formula; symmetry; method; theoretical electronic band gap [eV]
CsAs; Cmcm; HSE06; 0.0
CdTa2O6; C2/m; RS-DDH; 6.1
LiNbO3-type ZnGeO3; R3c; HISS; 5.1
Cd2ZnSTe2; Cm; HSE06; 1.6